Simulation summary

Mn$_{2}$NiPtS$_{4}$O$_{16}$ in No. 12 was studied in HSE06, where its calculated electronic band gap equals 3.07 eV.

Within LDA, a thin (100)-oriented layer of BaPt$_{4}$Si$_{4}$ (thickness: approx. 13 Å, indexing: ordered cell, substitution: Pd for outermost Pt) is found to have a calculated electronic band gap of 0.00 eV.

Within HISS, the (110) surface of Zr3Ag5 in P4/mmm (11.8 Å film) is found to have a calculated electronic band gap of 0.00 eV.

Within HSE06, BaSrRu$_{2}$O$_{6}$ in No. 121 is found to have a calculated electronic band gap of 0.00 eV.

Within HSE06, the (11$\bar{2}$0) facet of PtPd$_{2}$Ge$_{4}$ in No. 166 (9.8-Å-thick slab) is found to have a calculated electronic band gap of 0.00 eV.

Within HSE06, PtPd$_{3}$Bi$_{8}$ in No. 148 is found to have a calculated electronic band gap of 0.00 eV.

Rb$_{2}$NaAs in No. 194 was studied in HSE06, where its calculated electronic band gap equals 0.62 eV.

Y3GaCu4O8 in C2/m was studied in r²SCAN, where its calculated electronic band gap equals 1.70 eV.